First-principles data

We ran PET-OMAD-S (machine-learned potential) on hexagonal perovskite NiBaO3 and found that its G_H is 20.68 GPa, its E_Hill is 57.63 GPa, its C11 is 160.9 GPa, its C12 is 65.67 GPa, its C13 is 31.45 GPa and its C33 is 237.7 GPa.

We ran PET-OMat-S (machine-learned potential) on NbMnO4 (100) (I-4m2) (film 5.8 angstroms in thickness) and found that its surface formation energy is 0.51 J m-2.

When Hg2Zn2Cd2S3Se3 (Cm) is calculated with AM05, the average electron effective mass is 0.06 m₀.

When a neutral indium interstitial in ordered Hf4.5Ti0.5In (P4/mmm) (24-atom simulation cell) is calculated with r2SCAN meta-GGA, the largest displacement magnitude among host-lattice atoms is 2.562 angstrom.